DFT results

| compound | space group | functional | heat of formation [eV per atom] |
|---|---|---|---|
| BiLa2 | I4/mmm, no. 139 | DFT-r2SCAN | -0.92 |